First-principles data

r2SCAN+D3(BJ) run on SnSTe [P3m1], 2D sheet, 3 layers thick (remark: doubtful) finished: WF = 5.71 eV
DFT-PBEsol run on K2Cu2Cl3Br3 [Cm] finished: ρ = 3.691 g/cm3, mean nearest-neighbour distance = 2.518 angstrom, unit-cell parameter a = 11.80 angstrom, length of lattice vector b = 6.757 angstrom, lattice constant c = 6.245 angstrom, interaxial angle β in the conventional cell = 94.68 deg
PBE+D3(BJ) run on HfSSe [P21/m], sheet, 1 layer (remark: doubtful: the result may have an error that comes from the set-up or the analysis) finished: electron effective mass m* = 0.37 m_e
DFT-PBE run on CaAl2Ge2 [P-3m1], (11-20) face, 8.4 Å thick film finished: EA = 3.50 eV
DFT (r2SCAN) run on filled skutterudite LaOs4As12, As-site Ge (Ge_As), substitution level 1/24 finished: average DOS within approximately ±0.4 eV of the Fermi level = 0.368 states/eV per atom
DFT-PBEsol run on epsilon-FeSi-type nickel monosilicide, Ni-site Fe (Fe_Ni), substitution level 1/16 finished: unit-cell parameter a = 4.457 angstrom, average nearest-neighbor distance at the 7-coordinate dopant site = 2.352 angstrom, relative change in volume per atom = -0.759 %
DFT-PBE run on ZrTiSi2 [Pmn21], (100) surface, 3.7 Å film finished: γ_surf = 1.88 J/m²
DFT-PBE run on La3AgGeS7 [P63], neutral S-site vacancy (V_S) (site 3 of 3), 24-atom simulation cell finished: average nearest-neighbor outward relaxation at the defect site = -0.396 angstrom, largest displacement magnitude among host-lattice atoms = 0.401 angstrom
SevenNet-l3i5 (machine-learned potential) run on WMoSe2Te2 [P3m1], neutral antisite W on the Se sublattice (W_Se) (next to 3 Mo), pure-element reservoirs, 24-atom supercell (remark: doubtful: it includes the strain energy of another functional's geometry) finished: defect formation enthalpy ΔH_f = 5.67 eV
DFT-PBEsol run on TaWMo2Si8 [Cmm2], (010) face, 7.9 Å thick film finished: mean nearest-neighbour distance = 2.519 angstrom, extent of the slab's atomic coordinates along the surface normal = 6.439 angstrom, minimum distance between any two atoms = 2.482 angstrom
DFT-PBEsol run on TaWMo2N4 [P3m1], neutral N vacancy (next to 1 Mo and 3 Ta), 32-atom cell finished: average nearest-neighbor outward relaxation at the defect site = -0.094 angstrom, largest displacement magnitude among host-lattice atoms = 0.208 angstrom
DFT-PBEsol run on ZrTa2 [I4/mmm] finished: average DOS within approximately ±0.2 eV of the Fermi level = 1.284 states/eV per atom, average v_F = 3.700 10⁵ m/s
PET-MAD-S 1.6 (machine-learned potential) run on Au6Cu [R-3m] finished: ΔE_f = 0.00 eV atom⁻¹
MACE-MPA-0 (machine-learned potential) run on Fe3Co2Al [P4/mmm] finished: Hill shear modulus = 76.70 GPa, Hill-averaged Young's modulus = 199.2 GPa, elastic tensor component C11 = 218.1 GPa, elastic tensor component C12 = 139.0 GPa, elastic tensor component C13 = 144.9 GPa, elastic tensor component C33 = 193.8 GPa
PW91 run on TaC, (110) film, about 10 Å thick, with V for the outermost Ta finished: WF = 4.44 eV
LAK run on K2S (potassium sulphide) [Fm-3m], (111) face, 17.2 Å thick film finished: EA = 0.97 eV
DFT-PBEsol run on cubic SrTiO3 [Pm-3m], neutral O vacancy, 40-atom cell finished: average nearest-neighbor outward relaxation at the defect site = 0.070 angstrom, largest displacement magnitude among host-lattice atoms = 0.098 angstrom
HSE06@PBE run on ilmenite-type lithium tantalate [R-3], (0001) face, 19.3 Å thick film finished: theoretical direct gap E_g,dir = 6.348 eV; vs measured: bulk LiTaO3 (R3c): smallest direct gap = 4.9 eV (298 K)
DFT-PBE run on IrAl [P3m1], neutral Al-site vacancy (V_Al) (site 3 of 4), biaxially strained by -3% in the (0001) plane, cell of 32 atoms finished: average DOS within approximately ±0.4 eV of the Fermi level = 0.550 states/eV per atom
DFT-PBE run on Zn4SSeTe2 [Cm], (010) surface, 4.2 Å film finished: γ_surf = 0.18 J/m²
BLYP run on hcp palladium [P63/mmc], (10-10) face, 9.6 Å thick film finished: average DOS within approximately ±0.2 eV of the Fermi level = 1.964 states/eV per atom
PET-OMAD-S (machine-learned potential) run on Li2AgCd [F-43m], (100) face, 9.2 Å thick film finished: γ_surf = 0.74 J/m²
DFT-PBE run on Ba2F2BrCl [P4mm], Cl-site Se (Se_Cl), substitution level 1/4 finished: cell spin magnetic moment = 0.998 μB, maximum site-projected spin moment = 0.483 μB
DFT-PBE run on corundum-type indium(III) oxide [R-3c], (0001) face, 12.1 Å thick film finished: EA = 5.28 eV; vs measured: In2O3 (Ia-3): electron affinity = 4.5 eV